Calculated properties

formula & system & functional & remark & C_Q(¹⁷O) [MHz] & quadrupolar asymmetry \\
\hline
amorphous-phase InGaZnO$_{4}$ & O atom (bonded to 1 Ga and 3 Zn; 3.20 Å from the defect) at an O vacancy holding one H (charge -1; as H on metal; the missing O was bonded to 1 In, 1 Ga and 2 Zn; nearest metals Zn at 1.9 Å, Zn at 2.1 Å, In at 2.7 Å, Ga at 2.7 Å and Zn at 3.1 Å) & r2SCAN meta-GGA & such values missed their lab check; a learned potential made the glass; metals trap two of the electrons, and in HSE06 such forms are almost never as stable as charge +1 & -3.98 & 0.80 \\